Computed values

reaction Ru(PhEt)(chd)* → Ru(chd)* + PhEt* on Ru(0001) precovered with 7.5 CO per nm², 1.59 nm² cell, PhEt: ethylbenzene, chd: 1,3-cyclohexadiene by harmonic transition-state theory on optB88-vdW//rev-vdW-DF2 (remark: the same calculation in rev-vdW-DF2 missed its lab check on clean surfaces' barriers; any barrier to entering the layer is left out; DFT didn't follow the whole path; the saddle is mainly another motion than the bond's breaking; may be too fast, as any rise to the separated fragments isn't counted) -> log10(reaction probability per collision from the gas) at 300 °C, site blocking by the layer ignored -1.3
decomposition of CH3OH* into CH2OH* and H* over Rh(111) with MeCp preadsorbed at 1.9 × 10¹⁴ cm⁻², slab cell with a surface area of 1.57 nm² by harmonic transition-state theory on optB88-vdW//rev-vdW-DF2 (remark: the same calculation in rev-vdW-DF2 missed its lab check on clean surfaces' barriers; any barrier to entering the layer is left out) -> log10(reaction probability per collision from the gas) at 300 °C, site blocking by the layer ignored -3.7